| crystal | theory | remark | 0 K dissociation energy [eV] |
|---|---|---|---|
| dissociation of gaseous BH2⁺ into BH and H⁺ | ωB97M-V//ωB97X-D3(BJ) | not checked against measurements | 8.75 |
| gas-phase dissociation TaO(OMe)⁺ → Ta(OMe)⁺ + O | ωB97M-V//ωB97X-D3(BJ) | not checked against measurements; a ground state's spin is unsure | 7.30 |